With PBEsol, we obtain for Ir2PtCu (space group P4/mmm) a C13 of 243.9 GPa, a C33 of 334.8 GPa, a C44 of 170.0 GPa, a ν_VRH of 0.314, an aggregate compressional wave velocity V_P of 4.835 km s⁻¹ and a transverse sound velocity v_t of the polycrystalline aggregate of 2.517 km s⁻¹.
With PET-OMat-S (machine-learned potential), we obtain for La4Au3Cu (space group Pmm2) an arithmetic mean of the Voigt and Reuss shear moduli of 11.63 GPa, an aggregate Young's modulus Y (VRH) of 32.69 GPa, a ν_VRH of 0.406, an aggregate compressional wave velocity V_P of 2.824 km s⁻¹, a transverse sound velocity v_t of the polycrystalline aggregate of 1.125 km s⁻¹ and a Debye characteristic temperature from elastic data of 125.9 K.